Calculated properties

According to r2SCAN meta-GGA, Pd5S2 [C2/c] has a density of 9.28 g/cm³, an energy above competing phases of 59 meV/atom, a cohesive energy of 4.01 eV/atom and a states at Fermi level of 0.54 per eV per atom.

According to r²SCAN+D4, Ge2As2Te5 [P-3m1] has a density of 6.28 g/cm³ and an energy above competing phases of 39 meV/atom. In experiments on Ge2As2Te5 (P-3m1), the density is 6.3 g/cm³ (trigonal, X-ray density).

At the r²SCAN+rVV10 level, Rb2TaNiS4 [C2/c] shows a density of 4.11 g/cm³, an energy above competing phases of 27 meV/atom and a cohesive energy of 4.63 eV/atom.

According to HSE06 hybrid DFT, Sr17Cu18AuP18 [C2] has a density of 5.00 g/cm³ and an energy above competing phases of 22 meV/atom.

According to r2SCAN meta-GGA, Ni5P [C2/m] has a density of 8.56 g/cm³, an energy above competing phases of 61 meV/atom, a cohesive energy of 4.67 eV/atom and a states at Fermi level of 0.91 per eV per atom.

According to r²SCAN+rVV10, Ag2HgSiSe2S2 [C2] has a density of 5.93 g/cm³, an energy above competing phases of 43 meV/atom and a cohesive energy of 3.28 eV/atom.

According to r2SCAN meta-GGA, Y2SiSe [I41/amd] has a density of 4.79 g/cm³, an energy above competing phases of 12 meV/atom, a cohesive energy of 5.39 eV/atom and a states at Fermi level of 0.13 per eV per atom.

According to r²SCANh, Ag8Cd4MnSn3Se12S4 [Cm] has a density of 5.47 g/cm³ and an energy above competing phases of 51 meV/atom.

According to r²SCAN+rVV10, YAu [Cmcm] has a density of 10.12 g/cm³, an energy above competing phases of -88 meV/atom, a cohesive energy of 5.02 eV/atom and a states at Fermi level of 0.71 per eV per atom.

At the r²SCAN+U level, La2FeGaO6 [P21/c] shows a density of 6.88 g/cm³ and an energy above competing phases of 11 meV/atom.

At the r2SCAN meta-GGA level, La3CuSiS7 [P63] shows a density of 4.49 g/cm³, an energy above competing phases of -54 meV/atom and a cohesive energy of 5.31 eV/atom.

According to r2SCAN meta-GGA, CaCu2Ga2 [I4/mmm] has a density of 5.84 g/cm³, an energy above competing phases of 61 meV/atom, a cohesive energy of 3.41 eV/atom and a states at Fermi level of 0.41 per eV per atom.